* U2Co3Al (space group R-3m), element: H: r2SCAN theoretical Eg (H-filled) 0.00 eV